hexagonal Ga2TeSe in P63mc, two-dimensional (2D) nanosheet, 3 layers; HSE06+D3; cleaving energy 0.20 J/m^2
monoclinic Pt2SnS2Se4 in C2/m, two-dimensional (2D) nanosheet, 1 layer; r2SCAN+D3(BJ); cleaving energy 0.37 J/m^2
monoclinic AsSe2 in C2/m, two-dimensional (2D) nanosheet, 3 layers; MACE-MPA-0+D3(BJ) (machine-learned potential); cleaving energy 0.35 J/m^2
orthorhombic H2HgNCl in Pmma, two-dimensional (2D) nanosheet, 2 layers; rVV10; cleaving energy 1.69 J/m^2
orthorhombic PtS2 in Pbca, two-dimensional (2D) nanosheet, 2 layers; rev-vdW-DF2; cleaving energy 0.39 J/m^2
La2SnI2 in P-3m1, sheet, 1 layer; PET-OMat-S+D3(BJ) (machine-learned potential); cleaving energy 0.23 J/m^2
orthorhombic VWS4 in Pmma, two-dimensional (2D) nanosheet, 1 layer; r2SCAN+D3(BJ); cleaving energy 0.49 J/m^2
1T-NbTe2 in P-3m1, two-dimensional (2D) nanosheet, 2 layers; r2SCAN+D3(BJ); cleaving energy 0.46 J/m^2